DFT results

Calculations on the (10-1) surface plane of Bi2O9Se3 (space group P21/c) (top layer O, then O and 2 Se, from the bulk band edges) with r2SCAN yield a VBM depth below vacuum of 6.8 eV.
With HSE06, we obtain for the (110) surface plane of Mn2S4Sn (space group Cmmm) (top layer a half-occupied layer of MnSn, then 2 S, from the bulk band edges) a VBM depth below vacuum of 6.2 eV.
Calculations on the (10-10) surface of Ba3BiN (space group P63/mmc) (ending in Bi over Ba, from the bulk band edges) with r2SCAN+rVV10 yield a VBM depth below vacuum of 3.3 eV.
With r2SCAN, we obtain for the (11-20) surface of ZnZr(SO4)3 (space group R3c) (ending in 4 O over S and S, from the bulk band edges) a VBM depth below vacuum of 9.8 eV.
Calculations on the (100) surface of Nd2Te3 (space group Pnma) (ending in Te over Nd and Te, from the bulk band edges) with HSE06 (remark: 4f levels left out) yield a VBM depth below vacuum of 5.2 eV.
Calculations on the (11-26) surface plane of S3Sc2 (space group R-3) (top layer 2 S, then ScS, from the bulk band edges) with HSE06 yield a VBM depth below vacuum of 6.2 eV.
Calculations on the (01-12) surface plane of As2Ba3O8 (space group R-3m) (top layer O, then Ba, from the bulk band edges) with HSE06 yield a VBM depth below vacuum of 7.0 eV.
With HSE06, we obtain for the (10-11) surface of calcite-type GaBO3 (space group R-3c) (ending in half a plane of BO over O, from the bulk band edges) a VBM depth below vacuum of 9.1 eV.
Calculations on the (001) surface of AgMg2AlSe4 (space group I-42m) (ending in half a plane of Mg over 2 Se, from the bulk band edges) with HSE06 yield a VBM depth below vacuum of 7.5 eV.
Calculations on the (10-1) surface plane of Ca2LaO6Sb (space group P21/c) (top layer O, then O, O and Ca2LaSb, from the bulk band edges) with HSE06 yield a VBM depth below vacuum of 6.6 eV.
With r2SCAN+rVV10, we obtain for the (0001) surface of YAgTeS (space group R-3m) (ending in S over Y, from the bulk band edges) a VBM depth below vacuum of 5.7 eV.
Calculations on the (201) surface plane of B10Ba2H2Na2O19 (space group C2) (top layer a half-occupied layer of Na2O2, then B, from the bulk band edges) with HSE06 yield a VBM depth below vacuum of 7.2 eV.